RhPt (R-3m), point defect H(i)^×, supercell of 32 atoms | DFT (PBE) | DOS within ~0.4 eV of E_F: 1.474 states/eV per atom
WMoN2 (P63/mmc) | DFT (LDA) | DOS within ~0.4 eV of E_F: 0.391 states/eV per atom
Si2CGe (R3m), point defect Al(Si) (3-fold site), with 12.5% aluminum and +0.5% equibiaxial strain parallel to (0001) in the ordered crystal's frame | WC | DOS within ~0.4 eV of E_F: 0.156 states/eV per atom
NbTiSiGe (Pmmm) | DFT (PBE) | DOS within ~0.4 eV of E_F: 0.524 states/eV per atom
copper chromium diselenide (R3m) | DFT (PBEsol) | DOS within ~0.4 eV of E_F: 0.238 states/eV per atom | spin polarization near the Fermi level: 59.80 % | largest atomic spin magnetic moment: 2.927 Bohr magnetons
RuWO5 (Amm2), point defect N(O) (next to 2 W), with 10% nitrogen and +0.75% equibiaxial strain parallel to (100) in the ordered crystal's frame | DFT (PBEsol) | DOS within ~0.4 eV of E_F: 0.289 states/eV per atom
ScSn3 (P63/mmc) | DFT (r2SCAN) | DOS within ~0.4 eV of E_F: 0.562 states/eV per atom
Be4PdZn (F-43m), point defect Al(Zn), 1 of 4 replaced | DFT (PBE) | DOS within ~0.4 eV of E_F: 0.145 states/eV per atom
Ti3NiSi4 (Pm), point defect V(Si)^× (next to 2 Ni, 2 Si and 5 Ti), supercell of 32 atoms | DFT (PBEsol) (remark: doubtful: the average over energy may be far from the value at the Fermi level itself, and can even change the other way) | DOS within ~0.4 eV of E_F: 0.573 states/eV per atom
HfNbW2C3 (R3m), point defect C(i)^×, supercell of 28 atoms | DFT (PBE) | DOS within ~0.4 eV of E_F: 0.363 states/eV per atom
YTi2Ga4 (I4/mmm) | rSCAN | DOS within ~0.4 eV of E_F: 0.727 states/eV per atom
ZrNb5CN5 (P3m1), point defect O(N) (site 5 of 5), 20% O doping | DFT (PBEsol) | DOS within ~0.4 eV of E_F: 0.281 states/eV per atom
TaW2MoN4 (P-3m1), point defect Bi(Ta), 1 of 4 replaced | DFT (PBEsol) | DOS within ~0.4 eV of E_F: 0.428 states/eV per atom
ZrPt3Si4 (Pm), point defect V(Pt)^× (site 1 of 3), supercell of 32 atoms | DFT (r2SCAN) | DOS within ~0.4 eV of E_F: 0.353 states/eV per atom
NiIn2 (I4/mcm) | DFT (PBE) | DOS within ~0.4 eV of E_F: 0.516 states/eV per atom
PbSi5 (P3m1) | LDA+SOC | DOS within ~0.4 eV of E_F: 0.153 states/eV per atom